Mg2Zr2Zn, (001) film, about 10 Å thick (on the ordered crystal's own axes), with In for the outermost Mg by optB88-vdW => work function 4.30 eV
Pd2Al (Pnma), (100) surface, 10.8 Å film by hybrid DFT (HSE06) => work function 4.25 eV